{"formula": "CdZn4Se5", "sg": "I-4m2, #119", "case": "electron transport", "xc": "HSE06 + spin-orbit coupling", "thermoelectric power at room temperature and a carrier density of 1e+18 cm⁻³ [μV/K]": -236, "thermoelectric power at room temperature and a carrier density of 1e+19 cm⁻³ [μV/K]": -83, "thermoelectric power at room temperature and a carrier density of 1e+20 cm⁻³ [μV/K]": -22}
{"formula": "Ba3AsN", "sg": "C2/m, #12", "case": "electron transport", "xc": "r2SCAN + spin-orbit coupling", "thermoelectric power at room temperature and a carrier density of 1e+18 cm⁻³ [μV/K]": -441, "thermoelectric power at room temperature and a carrier density of 1e+19 cm⁻³ [μV/K]": -254, "thermoelectric power at room temperature and a carrier density of 1e+20 cm⁻³ [μV/K]": -120, "thermoelectric power at room temperature and a carrier density of 1e+21 cm⁻³ [μV/K]": -44}
{"formula": "CaRh2Ge2", "sg": "I4/mmm, #139", "case": "electron transport", "xc": "HSE06 + spin-orbit coupling", "thermoelectric power at room temperature and a carrier density of 1e+18 cm⁻³ [μV/K]": 0, "thermoelectric power at room temperature and a carrier density of 1e+19 cm⁻³ [μV/K]": 0, "thermoelectric power at room temperature and a carrier density of 1e+20 cm⁻³ [μV/K]": 0, "thermoelectric power at room temperature and a carrier density of 1e+21 cm⁻³ [μV/K]": 1}
{"formula": "AgAlSeS", "sg": "Cc, #9", "case": "electron transport", "xc": "HSE06 + spin-orbit coupling", "thermoelectric power at room temperature and a carrier density of 1e+18 cm⁻³ [μV/K]": -290, "thermoelectric power at room temperature and a carrier density of 1e+19 cm⁻³ [μV/K]": -118, "thermoelectric power at room temperature and a carrier density of 1e+20 cm⁻³ [μV/K]": -31}
{"formula": "Dy2B4C", "sg": "Immm, #71", "case": "electron transport", "xc": "r2SCAN + spin-orbit coupling", "remark": "The undoped crystal's own electrons and holes change the coefficient by 10 μV/K or more up to 10²¹ per cm³ at 300 K, up to 10²¹ at 600 K and up to 10²¹ at 900 K, and the second set's often at heavier doping and lower temperature too. Those values hang on the overlap, and on giving electrons and holes the same relaxation time. r2SCAN can close a real gap", "thermoelectric power at room temperature and a carrier density of 1e+18 cm⁻³ [μV/K]": -4, "thermoelectric power at room temperature and a carrier density of 1e+19 cm⁻³ [μV/K]": -4, "thermoelectric power at room temperature and a carrier density of 1e+20 cm⁻³ [μV/K]": -4, "thermoelectric power at room temperature and a carrier density of 1e+21 cm⁻³ [μV/K]": -3}
{"formula": "RbBS2", "sg": "R-3c, #167", "case": "electron transport", "xc": "r2SCAN + spin-orbit coupling", "thermoelectric power at room temperature and a carrier density of 1e+18 cm⁻³ [μV/K]": -707, "thermoelectric power at room temperature and a carrier density of 1e+19 cm⁻³ [μV/K]": -509, "thermoelectric power at room temperature and a carrier density of 1e+20 cm⁻³ [μV/K]": -310, "thermoelectric power at room temperature and a carrier density of 1e+21 cm⁻³ [μV/K]": -111}
{"formula": "Ag2Al2GeO6", "sg": "C2/m", "case": "holes", "xc": "r2SCAN + spin-orbit coupling", "thermoelectric power at room temperature and a carrier density of 1e+18 cm⁻³ [μV/K]": 664, "thermoelectric power at room temperature and a carrier density of 1e+19 cm⁻³ [μV/K]": 466, "thermoelectric power at room temperature and a carrier density of 1e+20 cm⁻³ [μV/K]": 270, "thermoelectric power at room temperature and a carrier density of 1e+21 cm⁻³ [μV/K]": 89}
{"formula": "monoclinic InVO4", "sg": "C2/m", "case": "holes", "xc": "r2SCAN + spin-orbit coupling", "thermoelectric power at room temperature and a carrier density of 1e+18 cm⁻³ [μV/K]": 660, "thermoelectric power at room temperature and a carrier density of 1e+19 cm⁻³ [μV/K]": 462, "thermoelectric power at room temperature and a carrier density of 1e+20 cm⁻³ [μV/K]": 268, "thermoelectric power at room temperature and a carrier density of 1e+21 cm⁻³ [μV/K]": 101}